Calculated properties

At the B2GP-PLYP-D3(BJ)//ωB97X-D3(BJ) level, the gas-phase dissociative ionization e⁻ + InMe2(NMe2) → InMe(NMe2) + CH3⁺ + 2 e⁻ (remark: not checked against measurements) shows a thermochemical threshold energy at 0 K of 12.44 eV.